DFT results

PBEsol run on vacancy-ordered double perovskite Cs₂PdI₆, [110] axis strained uniaxially by -1% finished: frequency of the lowest Γ-point optical mode (negative values denote imaginary frequencies) = 27.76 cm⁻¹